(010)-oriented CoNi5 surface (space group Cmmm, no. 65), 10.4 Å thick film
functional: HSEsol
remark: doubtful: the run may have ended in a false, metastable or unconverged electronic or spin state
net magnetic moment μ: 0.98 μB/atom

(010)-oriented LaNi2Al5 surface (space group Immm, no. 71), 7.0 Å thick film
functional: r2SCAN
work function: 3.91 eV

(100)-oriented ScPt2Si2 surface (space group P4/nmm, no. 129), 7.7 Å thick film
functional: r2SCAN
mean distance to the closest neighbouring atom: 2.472 Å
z_max − z_min of the slab's atomic positions: 6.613 Å
minimum interatomic distance: 2.320 Å

Hf3Nb3CoSb2 (space group P-62m)
functional: PBEsol+DMFT
theoretical energy gap: 0.00 eV

Fe2Pt (space group Fd-3m, no. 227)
functional: PBEsol+DMFT
long-time d-shell moment in the paramagnet (maximum over sites): 2.168 μB
maximum equal-time d-shell moment: 2.555 μB

(010)-oriented cesium selenide surface (space group Fdd2, no. 43), 14.4 Å thick film
functional: LDA
CBM depth below vacuum: 1.27 eV

(010)-oriented Ru3Pt2Ag surface (space group Cm, no. 8), 8.1 Å thick film
functional: r²SCAN+SOC
remark: doubtful: it includes the strain energy of another functional's geometry
surface energy γ: 2.29 J/m^2

KLiCu2Br4 (space group I222), (001) surface, 12.5 Å film
functional: HSE06
mean distance to the closest neighbouring atom: 2.465 Å
z_max − z_min of the slab's atomic positions: 11.48 Å
minimum interatomic distance: 2.269 Å

BaAgSbSe3 (space group P21/m), (010) surface, 4.2 Å film
functional: HISS+SOC
theoretical minimum direct band gap: 2.499 eV

NbO2I (space group Pnma, no. 62)
functional: SevenNet-0+D3(BJ) (machine-learned potential)
volume per atom: 19.5 Å3/atom

NaLi2Sb (space group Fm-3m), neutral Li-on-Sb antisite, 32-atom cell, from the pure elements
functional: PBEsol
remark: doubtful
ΔEf: 3.47 eV

Nb3VGa2C2 (space group P3m1, no. 156)
functional: r2SCAN
formation enthalpy: -0.61 eV atom⁻¹

(100)-oriented Tl2HgGeTe4 surface (space group I-42m, no. 121), 12.5 Å thick film
functional: r2SCAN
mean distance to the closest neighbouring atom: 2.857 Å
z_max − z_min of the slab's atomic positions: 11.41 Å
minimum interatomic distance: 2.600 Å

In2Al2SSe3 (space group Pm, no. 6)
functional: HSE06+D3(BJ)
formation enthalpy: -0.75 eV atom⁻¹

TiPtAl5 (space group P4/mmm), Ge substituting for Al (12-fold site), 1 in 20
functional: HSE06
mean density of states in a window of roughly ±0.4 eV centred on EF: 0.364 states/eV per atom

BaSr2FeSn2O9 (space group P-3m1, no. 164)
functional: MS-PBEl
remark: doubtful: it includes the strain energy of another functional's geometry
formation energy referenced to the P-3m1 phases of Sr3FeSn2O9 and Ba3FeSn2O9: 8.713 meV/atom

L21 HfNi2Al
functional: WC
mean density of states in a window of roughly ±0.2 eV centred on EF: 0.709 states/eV per atom
average electron speed at the Fermi level: 3.827 10⁵ m/s

ScGa2F9 (space group P-3m1, no. 164)
functional: r2SCAN
D_calc: 3.416 g/cm³
lattice parameter a: 5.456 Å
lattice constant c: 6.702 Å
mean separation ⟨d⟩ between scandium and its 6 closest neighbors: 2.011 Å

(11-20)-oriented CdHg2Zn2Se5 surface (space group R3m, no. 160), 8.4 Å thick film
functional: HSE06
surface energy γ: 0.21 J/m^2

Fe3Co2Ni7 (space group C2)
functional: HSE06
net magnetic moment μ: 1.55 μB/atom

(110)-oriented Si4C surface (space group I41/amd, no. 141), 9.9 Å thick film
functional: HSE06
work function: 4.51 eV

ZrTe2 (space group R-3m), sheet, 4 layers
functional: HSE06+D3(BJ)
mean density of states in a window of roughly ±0.2 eV centred on EF: 0.147 states/eV per atom

(10-10)-oriented Y3PdAl3Si2 surface (space group P-62m, no. 189), 11.8 Å thick film
functional: LDA
work function: 2.69 eV

(11-20)-oriented TaVB4 surface (space group P6/mmm, no. 191), 4.6 Å thick film
functional: r²SCAN+D3(BJ)-ATM+SOC
surface energy γ: 3.30 J/m^2

RhPt5 (space group P4/mmm, no. 123), Pd_Pt defect (site 3 of 3), substituted fraction x = 1/45
functional: MS-PBEl
remark: doubtful: it includes the strain energy of another functional's geometry
substitutional energy: 0.05 eV

(010)-oriented Ca5LaN4 surface (space group C2/m, no. 12), 7.2 Å thick film
functional: vdW-DF3-opt1
work function: 2.45 eV

Sn2F3Cl (space group P213, no. 198)
functional: r2SCAN
lattice parameter a: 7.828 Å

(110)-oriented RbAgC2 surface (space group P4/mmm, no. 123), 15.8 Å thick film
functional: r2SCAN
surface energy γ: 0.16 J/m^2

CsTiTe2 (space group C2/c, no. 15), neutral Cs_i defect, supercell size: 32 atoms
functional: CAM-B3LYP
remark: doubtful
theoretical max. energy gap near EF: 4.387 eV
theoretical energy gap between occupied and unoccupied states: 4.387 eV

W2S3Se (space group Imm2, no. 44), neutral V_S defect (site 1 of 3), 24-atom supercell, referenced to the pure elements
functional: r²SCAN+rVV10
ΔEf: 3.69 eV

(100)-oriented Cu5Ge surface (space group Cmmm, no. 65), 3.6 Å thick film
functional: r2SCAN
remark: doubtful
mean density of states in a window of roughly ±0.2 eV centred on EF: 0.379 states/eV per atom

(100)-oriented TiIrAl2 surface (space group I-4m2, no. 119), 7.8 Å thick film
functional: HSE06
work function: 4.37 eV